Calculated properties

MgO2 (Pa-3), compare: mixture | GGA-PBEsol | V0 (PBEsol): 9.45 Å^3/atom | PBEsol formation enthalpy ΔHf at 0 K: -1.755 eV/atom; vs experiment: formation enthalpy = -148.9 kcal/mol, or -2.152 eV/atom (298 K)
H3CO–Si(O)(O)–Si–PH2 dimers at +0.5% strain | GGA-PBE | steric and strain contribution to the energy: 0.63 eV per dimer | ionization energy EI: 4.27 eV
SnGeO3 (R-3) | HSE | calculated E_gap: 3.03 eV
K3BN2 (P2_1/c) | HSE | calculated minimum direct energy gap: 2.77 eV
Er3Pt2 (R-3), (10-10) surface | r²SCAN | surface energy γ: 1.16 J m⁻²
Cu2ZrSn (P63/mmc) | r²SCAN | magnetization M: 0.00 Bohr magnetons per atom
Sc2Zr3IrPt2 (Cmcm) | r²SCAN | formation energy from the elements: -0.93 eV/atom
PdPb2 (Fm-3m) | r2SCAN+rVV10 | magnetization M: 0.00 Bohr magnetons per atom
SiGeO4 with the STF topology at 375 K and 6 bar, SF6 alone | VASP (PBE-D3) | barrier to diffusion through the crystal: 6.65 RT
Cu with 0.067% Zr, 120 nm grains and Σ5(310) boundaries | PBE activation and segregation energies in a Korhonen-type stress, solute and void model | log10(lifetime in hrs): 4.57
Li2MgPb (Fm-3m) | r²SCAN | magnetization M: 0.00 Bohr magnetons per atom
L12-ordered CuAu3 (111) surface | GGA-PBE | work function: 5.06 eV
tetragonal BiOI (P4/nmm) | HSE | calculated minimum direct energy gap: 2.64 eV; vs experiment: smallest direct gap = 1.94 eV (298 K, optical absorption)
EuBeAsF (R-3m) | r²SCAN | volume: 17.7 Å^3/atom
HgPo (Fm-3m) | r2SCAN+rVV10 | magnetization M: 0.00 Bohr magnetons per atom
WB9 (R3m) | a learned potential, on a structure that the potential relaxed and DFT didn't | volume of the MLFF-optimized structure without DFT optimization: 7.41 Å^3/atom | formation energy from a machine-learning potential on its own relaxed structure without DFT relaxation: 0.139 eV/atom | energy relative to competing phases from a machine-learning potential, on a geometry optimized with the potential but not with DFT: 237 meV atom⁻¹
MoSeBr (F-43m) | HSE06+D3 | magnetization M: 0.00 Bohr magnetons per atom
I-Cu2WS4 (I-42m) | HSE | calculated minimum direct energy gap: 2.69 eV
Eu2SeF2 (I4/mmm) | r²SCAN | formation energy from the elements: -3.34 eV/atom
CH3|Si4|CH3 at −2% strain with 5×10¹² electrons per cm² | Our DFT code (LDA, charged gate) | Stark-effect gap shift ΔEg: -33 meV | voltage on the gate: 1.87 V | capacitive effective thickness: 1.77 nm
BaAcAl6 (Amm2) | r²SCAN | ρ: 4.35 g/cm³ | decomposition energy (negative if stable): 18 meV atom⁻¹ | cohesive energy: 3.73 eV/atom | D(EF): 0.45 per eV per atom
Na2Zr6N7 (0001) surface (P-3m1) | r2SCAN+rVV10 | work function: 3.64 eV
Ba2Ir2BBr2 (I4/mmm) | r2SCAN+rVV10 (remark: the magnetic order is undecided) | maximum local moment m_max: 0.12 μB | Js: 0.02 T | absolute spin polarisation at the Fermi level: 41 % | magnetic energy difference ΔE = E_other − EFM (lowest-energy other order): 2 meV per magnetic atom
Ba2Cu7Se6 (Amm2) | r²SCAN | volume: 20.8 Å^3/atom
SrPtP (P213), (110) surface | r²SCAN | work function: 2.29 eV
Si: silicon with 3 B, 1 N and 1 H added, and 3 Si removed, in charge state −2, structure 9dd3e1 | Our DFT code (PBEsol) | energy relative to the starting structure: -0.05 eV
NpOTe (P4/nmm) | r²SCAN (remark: the magnetic order is undecided) | magnetization M: 0.00 Bohr magnetons per atom
GaSb with a GaAs content of 46% and beryllium doping of 10^19.62 cm⁻³, for a growth temperature of 400 °C and an anion share of 0.7 | Our DFT code (r2SCAN) (remark: in holes, at the solubility limit) | base-10 logarithm of the doping limit per cm³: 20.16
ThZrO4 (R-3m) | r²SCAN | ρ: 8.36 g/cm³ | decomposition energy (negative if stable): 114 meV atom⁻¹
Mg in GaN | VASP (PBE+U) | hole capture barrier: 0.00304 eV | base-10 logarithm of the hole capture coefficient: -4.39 cm³/s
2H-GaS | r2SCAN+rVV10 | magnetization M: 0.00 Bohr magnetons per atom
BaSi7N10 (Pc) | DD-r2SCANH with spin-orbit coupling | lowest direct band-to-band transition energy minus band gap in DD-r2SCANH: 0.23 eV